First-principles data

Formula, Symmetry, System, Functional, Remark, Result
Ba2IrZnN, No. 123, -, hybrid DFT (HSE06), -, DOS within ~0.2 eV of EF 0.423 states/eV per atom; arithmetic mean of the Voigt and Reuss shear moduli 31.87 GPa; E_VRH 81.61 GPa; stiffness matrix element C11 94.40 GPa; stiffness matrix element C12 17.36 GPa; stiffness matrix element C13 25.17 GPa
CuAl, No. 221, -, r²SCAN-L, -, DOS within ~0.4 eV of EF 0.324 states/eV per atom
YSc2AlN4, No. 65, -, PET-OMat-S (machine-learned potential), -, min. optical phonon freq. at Γ (imag. as negative) 117.4 1/cm
LiAgAl2S4, No. 121, -, PET-OMat-S (machine-learned potential), -, ΔEf -1.01 eV atom⁻¹
CsLiHgTe2, No. 119, -, DFT (PBEsol), -, ΔEf -0.79 eV atom⁻¹
CsNbF3, No. 221, -, r²SCAN+D3(BJ), -, ΔEf -2.34 eV atom⁻¹
Sm2Rh6BC, Fm-3m, -, PET-OMat-S (machine-learned potential), -, transverse wave speed cT in a polycrystalline solid 2.773 km/s; ΘD (elastic) 374.6 K
Hf2Zr3NbN6, No. 189, -, DFT (r2SCAN), -, ΔEf -1.78 eV atom⁻¹
Hf5TiS6, P-62m, -1% biaxial strain in the (0001) plane, hybrid DFT (HSE06), -, V/N 16.4 A^3/atom
orthorhombic BaSi2, No. 62, "+1.6% (010) biaxial strain, out-of-plane dimension fixed", DFT (PBEsol), -, min. optical phonon freq. at Γ (imag. as negative) 53.12 1/cm
Ti3Ir2Si3, P-62m, -, PET-OMAD-S (machine-learned potential), without LO-TO splitting, highest Γ-point phonon frequency 439 1/cm
ZrSiC2, No. 186, -, DFT (PBEsol), -, directionally averaged hole effective mass (harmonic mean) 0.199 m₀; arithmetic mean of the Voigt and Reuss shear moduli 43.75 GPa; E_VRH 120.6 GPa; stiffness matrix element C11 274.0 GPa; stiffness matrix element C12 94.65 GPa
Cd2Hg4Se3S3, P1, -, DFT (PBEsol), -, calculated E_gap 0.00 eV
Zn2Sc6O, No. 225, -, MACE-MPA-0 (machine-learned potential), -, B0 73 GPa
TiW5Sb2, P-4m2, -, DFT (PBEsol), without LO-TO splitting, highest Γ-point phonon frequency 320 1/cm
V2PtS2Se4, P3m1, -, rVV10, without LO-TO splitting, highest Γ-point phonon frequency 312 1/cm
RbK2LaBr6, No. 146, "biaxial ε∥ = +1%, (0001) plane", hybrid DFT (HSE06), -, calculated E_gap 5.71 eV
CdSnO3, No. 11, uniaxial [010] strain of -2.25%, r²SCAN+D3(BJ), -, static dielectric constant ε0 9.2
RbCd2BO3BrCl, No. 146, -, HISS, -, calculated E_gap 4.98 eV
Al5B2P2N5, No. 160, -, mBEEF, doubtful: it includes the strain energy of another functional's geometry, ΔEf -0.92 eV atom⁻¹
Al4As3Sb, No. 25, pressurized to 4.5 GPa, DFT (PBEsol), without LO-TO splitting, highest Γ-point phonon frequency 392 1/cm
TaCr, No. 221, -, PBEsol+DMFT, -, highest long-lived on-site d-electron moment in the paramagnetic (PM) phase 0.280 Bohr magnetons; highest instantaneous on-site magnetic moment of the d electrons 1.919 Bohr magnetons; ratio of the quasiparticle effective mass to the band mass 1.255
Ti2SnN, No. 160, -, r²SCAN+D3(BJ), -, ΔEf -1.21 eV atom⁻¹
Nb5Ni, No. 65, pressurized to 20 GPa, PET-MAD-S 1.6 (machine-learned potential), without LO-TO splitting, highest Γ-point phonon frequency 285 1/cm
FeCo2NiN, P4/mmm, on the lattice of FeCo2PdN, DFT (PBEsol), -, magnetization M 1.22 μB/atom
B5PAsSb3, R3m, +0.75% biaxial strain in the (10-10) plane, CHGNet 0.3.0 (machine-learned potential), -, min. optical phonon freq. at Γ (imag. as negative) 46.87 1/cm
Na2LiInBr4Cl2, P1, -, DFT (r2SCAN), -, "relative permittivity εr (electronic contribution, averaged over directions) 2.866; n_avg (long-wavelength limit, mean over directions) 1.693"
LiPbSb, F-43m, -, DFT (PBEsol), -, min. optical phonon freq. at Γ (imag. as negative) 103.8 1/cm
Fe3Zn, P4/mmm, -, DFT (r2SCAN), -, DOS within ~0.2 eV of EF 0.522 states/eV per atom; average Fermi velocity 4.709 10⁵ m/s; spin polarisation in the vicinity of the Fermi level -42.86 %; maximum atom-resolved spin moment 2.942 Bohr magnetons
Sr5Ga, P4/mmm, -, hybrid DFT (HSE06), -, calculated E_gap 0.00 eV
GaAl3Bi4, No. 115, keeping the GaAl3Sb4 lattice, GW (G0W0 from HSE06), -, calculated Eg (direct) 0.634 eV
Ti3MoSi2, No. 123, -, HISS, -, calculated E_gap 0.00 eV